{"compound": "TlYO2", "space_group": "R-3m", "method": "hybrid DFT (HSE06)", "theoretical direct gap E_g^dir [eV]": 2.43, "theoretical band gap with SOC [eV]": 2.16}
{"compound": "scheelite-type RbTcO4", "space_group": "I41/a", "system": "(001) surface", "method": "DFT (r2SCAN)", "ionization energy [eV]": 7.78}
{"compound": "Hf5Zr2N2", "space_group": "C2/m", "method": "DFT (r2SCAN)", "modulus of rigidity [GPa]": 60, "Young's modulus E [GPa]": 159}
{"compound": "CrP", "space_group": "P-6m2", "method": "DFT (r2SCAN)", "total magnetic moment per atom [μB/atom]": 0.00}
{"compound": "W2TeSe3", "space_group": "P3m1", "method": "r²SCAN+rVV10", "formation enthalpy [eV atom⁻¹]": -0.46}
{"compound": "SnP2O7 (tin(IV) pyrophosphate)", "space_group": "P2_12_12_1", "method": "hybrid DFT (HSE06)", "theoretical bandgap [eV]": 5.69}
{"compound": "MgPtTeO6 (10-10)", "space_group": "P321", "method": "DFT (r2SCAN)", "ionization energy [eV]": 6.80}
{"compound": "Na4MgWO6", "space_group": "C2", "method": "DFT (r2SCAN)", "theoretical bandgap [eV]": 3.98}
{"compound": "NiSeS", "space_group": "I4/m", "method": "r²SCAN+rVV10", "V/N [Å³ per atom]": 18.9}
{"compound": "CuMgAuGeTe4", "space_group": "I-4", "method": "HSE06+D3", "total magnetic moment per atom [μB/atom]": 0.00}
{"compound": "Li3BO", "space_group": "R-3m", "system": "spin-orbit: if heavy", "method": "anisotropic Eliashberg theory in r²SCAN", "superconducting transition temperature from anisotropic Eliashberg theory in r2SCAN, including any correction for spin-orbit coupling [K]": 31.1}
{"compound": "brannerite-type magnesium metavanadate", "space_group": "C2/m", "method": "DD-r²SCANH", "excess of the smallest direct bandgap over the fundamental bandgap at the DD-r2SCANH level [eV]": 0.01}